DFT results

Gd-doped zinc-blende AlN (16.7% of cations replaced), stress-free, one quasi-random Al40Gd8N48 cell / HSE06 on r2SCAN+rVV10 geometries (remark: not checked against measurements) / energy relative to the wurtzite phase 79.1 meV per formula unit
InF3(01-12), reaction In* + 3 F* + 2 CH4(g) → In vacancy + InF(CH3)2(g) + 2 HF(g) at a top In atom (originally bonded to 6 F), 1.17 nm² cell / RPBE//r2SCAN+rVV10 (remark: r2SCAN+rVV10 missed its lab check on which materials etch) / overall reaction energy per atom removed 4.64 eV
gaseous CBr2, name: dibromomethylene / ωB97X-D3(BJ) / zero-point energy 0.096 eV
gaseous MoCl4(NCMe)2, name: bis(acetonitrile)tetrachloromolybdenum / binary-encounter-Bethe (BEB) theory on Hartree-Fock orbitals with an ωB97M-V threshold (remark: not checked against measurements; its ionization threshold is unsure; Hartree-Fock's electronic state may differ from DFT's) / total electron-impact ionization cross section at 70 eV 29.8 Å² / total electron-impact ionization cross section at 100 eV 28.9 Å² / total electron-impact ionization cross section at 200 eV 22.7 Å² / total electron-impact ionization cross section at 500 eV 13.3 Å² / total electron-impact ionization cross section at 1000 eV 8.01 Å²
the gas-phase dissociation RhH(chd) → Rh(chd) + H, chd: 1,3-cyclohexadiene / ωB97M-V//ωB97X-D3(BJ) (remark: not checked against measurements) / bond dissociation energy at 0 K 2.95 eV
bare Pt(111) surface, one impact of a neutral 6.8 eV Xe atom, incident at 30° from the normal, on a line that passes 1.24 Å from Pt at the top and 1.32 Å from Pt at the top, slab at 0 K, at the moment of the greatest force on the projectile / r2SCAN (remark: not checked against measurements; one trajectory, not a mean) / potential energy (relative to the slab at rest and the projectile far away) 3.24 eV
Ag in place of one Ru atom in the top plane of the stepped Ru(10-15) surface / r2SCAN+rVV10 on rescaled rev-vdW-DF2 geometries (remark: the same calculation in rev-vdW-DF2 missed its lab check on pure metals) / substitution energy (Ag taken from solid Ag, Ru returned to solid Ru) -0.29 eV / segregation energy (from the like site 3.9 Å deep, negative if this site is favored) -2.04 eV
amorphous Al2O3 with 7.2 OH per 100 Å² of surface, reaction C3H9OSi* + H2O → C3H10OSi + OH* at a full inhibitor layer of (dimethylamino)trimethylsilane (bound by SiMe3(NMe2) + H* → SiC3H9* + C2H7N; 2.7 per nm²), 1.11 nm² cell / ωB97M-V//r2SCAN+rVV10 (remark: r2SCAN+rVV10 missed its lab check on layers' densities and losses; one patch of a glass that a learned potential made; other bonds change too; the slab has a lower form) / reaction energy (from the separated reactants to the adsorbed products) -0.07 eV / reaction energy (from the separated reactants to the separated products) 0.76 eV / desorption energy of the gaseous product 0.83 eV
interstitial O in amorphous In-Ga-Zn oxide (In:Ga:Zn = 1:1:4), charge -2, as an oxide ion, with O bonded to Zn at 1.97 Å, Zn at 2.03 Å, In at 2.20 Å, Zn at 2.29 Å / r2SCAN (remark: a learned potential made the glass) / highest harmonic wavenumber of the defect's atoms, with the host held 510 cm-1 / Bader charge of that O -1.27 e
diamond cubic Si (Fd-3m), Al on Si's site next to Bi on Si's site, charge 0, atom: Al with 3 Si at 2.39 Å and 1 Bi at 2.66 Å, part of the defect / PBEsol ΔSCF on r2SCAN geometries (remark: such values missed their lab check, which had only other elements; one k-point can split like atoms by about 0.3 eV) / core-level Al 2p binding-energy shift (relative to Al on Si's site at charge -1) 0.63 eV
gas-phase reaction Sn(CF3)Cl3 → Sn(CF3)Cl2 + Cl / a collision-limit estimate on r2SCAN-D4//PBE0-D3(BJ) (remark: not checked against measurements) / log10 of an upper bound on the high-pressure rate constant in s⁻¹ (200 °C) -20.5 / log10 of an upper bound on the high-pressure rate constant in s⁻¹ (300 °C) -13.8 / log10 of an upper bound on the high-pressure rate constant in s⁻¹ (400 °C) -9.2
CoSi2 (Fm-3m), randomly placed Co vacancies, 5.8 per 100 lattice sites, or 17% of the Co sites / PBEsol / density 4.74 g/cm³ / volume change from the perfect crystal with as many sites (uncertain by 0.5 points or more) -2.2 %